Relaxed structures from a DFT study of a free-standing (111) film of 5 cation layers cut from monoclinic (P21/c) Hf0.5Zr0.5O2; Hf and Zr in alternate planes, with 6 H2O taken up on each face per 49 Å² cell

They can include metastable forms, forms that only their symmetry keeps from distorting, and reference structures, such as a clean host or a free molecule. Many lattices were held, and may come from another functional. Learned potentials proposed many of the starting structures, and made any amorphous part.

A film (24 H, 10 Hf, 52 O and 10 Zr atoms), relaxed in r2SCAN+rVV10:
96
Lattice="7.2949 0 0 -3.1298 6.7151 0 0 0 34.1" pbc="T T F"
H 3.539 3.269 6.984
O 3.77 2.895 7.837
H 0.413 4.931 7.768
O 1.343 5.078 7.968
H 4.567 1.563 8.527
H 3.885 3.674 8.485
H 1.579 6.707 8.473
H 2.35 2.364 8.644
O 4.959 0.794 8.99
H 1.372 4.985 8.961
H 0.836 2.682 9.065
O 1.574 2.035 9.151
H 3.485 5.406 9.222
H -1.368 3.677 9.358
O 4.04 4.708 9.59
O -0.527 3.464 9.777
H -1.903 5.69 9.788
H -0.441 1.917 10.2
O -1.103 6.097 10.202
O 1.65 5.33 10.571
O -0.279 1.075 10.722
O 3.588 2.093 10.986
Zr 5.058 0.579 11.307
Zr 1.775 1.15 11.287
Hf 3.228 4.16 11.524
Hf -0.149 4.639 11.496
O 1.31 3.174 11.917
O 5.223 4.247 12.068
O 0.1 6.593 12.345
O 3.027 5.924 12.569
O 5.537 1.634 13.045
O 1.128 0.948 13.305
O 3.283 3.349 13.525
O -0.113 4.374 13.697
Zr 5.266 3.39 14.047
Zr 1.398 2.921 14.174
Hf 6.531 0.23 14.295
Hf -0.481 6.455 14.407
O -2.378 5.508 14.752
O 1.505 6.535 14.916
O -0.469 2.183 15.166
O 2.389 1.474 15.443
O 1.872 3.951 15.881
O 4.676 3.235 16.128
O -0.405 5.565 16.338
O 3.461 6.67 16.529
Zr 1.568 5.69 16.917
Zr -2.325 5.205 16.976
Hf 6.227 2.034 17.204
Hf 2.829 2.534 17.15
O 4.323 1.08 17.58
O 0.912 2.147 17.744
O 3.118 4.489 18.022
O -1.342 3.757 18.259
O -1.822 6.25 18.676
O 0.964 5.522 18.974
O 6.306 1.142 19.152
O 2.869 2.257 19.362
Zr 0.979 1.276 19.707
Zr 4.389 0.794 19.816
Hf -0.893 4.809 19.95
Hf 2.519 4.337 20.082
O 0.605 3.371 20.424
O 4.503 4.427 20.581
O 2.51 0.061 20.834
O 2.241 6.082 21.099
O 4.826 1.832 21.491
O 0.403 1.122 21.789
O 2.568 3.49 22.059
O -0.808 4.587 22.196
Zr 4.572 3.578 22.602
Zr 0.634 3.091 22.663
Hf 5.89 0.447 22.774
Hf -1.275 6.575 22.817
O 4.209 5.672 23.163
O 3.914 0.076 23.393
O 6.133 2.384 23.518
O 1.65 1.594 23.917
H 2.426 2.014 24.353
H 0.827 6.7 24.353
O 0.913 4.083 24.529
O 3.796 3.08 24.599
H 1.821 4.144 24.844
H 4.491 2.495 24.93
H -0.217 5.04 24.904
O -0.959 5.73 24.901
O 5.908 0.309 25.076
H -1.718 5.431 25.445
H 6.316 1.123 25.481
H 3.214 6.258 25.517
H 0.121 2.962 25.633
H 3.93 4.171 25.59
O 4.07 4.985 26.214
O -0.337 2.433 26.335
H 0.381 2.106 26.887
H 4.058 4.659 27.116

A film (24 H, 10 Hf, 52 O and 10 Zr atoms), relaxed in r2SCAN+rVV10:
96
Lattice="7.2949 0 0 -3.1298 6.7151 0 0 0 34.1" pbc="T T F"
H 3.954 3.129 6.983
O 0.361 5.62 7.765
H -0.426 6.173 7.836
O 3.821 2.817 7.882
H 0.174 4.919 8.434
H 4.645 1.517 8.543
H 3.928 3.621 8.512
H 2.252 2.355 8.62
H 1.382 6.666 8.567
O 5.024 0.711 8.969
O 1.488 2.027 9.133
H 0.755 2.731 9.171
H 3.291 5.29 9.21
H -1.279 3.52 9.297
O 3.982 4.705 9.549
O -0.375 3.668 9.592
H -0.323 1.06 9.691
H -1.972 5.694 9.807
O -1.171 6.129 10.196
O 1.651 5.362 10.585
O -0.28 0.979 10.652
O 3.579 2.094 10.932
Zr 5.042 0.583 11.301
Zr 1.772 1.18 11.278
Hf -0.141 4.667 11.438
Hf 3.217 4.177 11.502
O 1.303 3.186 11.895
O 5.232 4.221 12
O 0.089 6.615 12.322
O 3.022 5.91 12.589
O 5.586 1.647 12.999
O 1.117 0.965 13.282
O 3.294 3.322 13.489
O -0.115 4.397 13.664
Zr 5.274 3.401 14.008
Zr 1.395 2.943 14.15
Hf 6.538 0.241 14.279
Hf -0.481 6.472 14.383
O -2.374 5.514 14.723
O 1.5 6.576 14.898
O -0.468 2.209 15.141
O 2.373 1.488 15.42
O 1.88 3.976 15.848
O 4.676 3.248 16.097
O -0.403 5.588 16.314
O 3.465 6.688 16.507
Zr -2.323 5.217 16.945
Zr 1.568 5.712 16.892
Hf 2.83 2.545 17.122
Hf 6.226 2.056 17.178
O 4.328 1.098 17.556
O 0.914 2.162 17.72
O 3.118 4.501 17.992
O -1.326 3.786 18.22
O -1.845 6.262 18.658
O 0.967 5.55 18.951
O 6.298 1.195 19.141
O 2.872 2.263 19.335
Zr 0.979 1.291 19.686
Zr 4.397 0.805 19.804
Hf -0.894 4.829 19.925
Hf 2.531 4.35 20.047
O 0.61 3.395 20.394
O 4.518 4.394 20.546
O 2.5 0.073 20.811
O 2.295 6.1 21.053
O 4.806 1.815 21.526
O 0.396 1.143 21.769
O 2.581 3.482 22.002
O -0.812 4.592 22.172
Zr 0.652 3.117 22.612
Zr 4.568 3.595 22.583
Hf 5.878 0.452 22.775
Hf -1.273 6.596 22.806
O 4.206 5.672 23.114
O 0.79 6.68 23.34
O 6.145 2.406 23.538
O 1.629 1.624 23.896
H 0.951 5.875 23.902
H 2.419 2.035 24.322
O 1.048 4.284 24.348
O 3.746 3.046 24.551
H 1.879 4.057 24.782
H 4.306 2.346 24.908
O -1.057 5.7 24.891
H -0.311 5.062 24.997
O 5.956 0.227 25.058
H -0.874 2.748 25.143
H -1.829 5.396 25.42
H 3.237 6.179 25.516
H 6.195 1.028 25.583
H 3.931 4.09 25.625
O -0.847 2.64 26.134
O 4.065 4.892 26.246
H 0.084 2.771 26.339
H 4.277 4.546 27.117
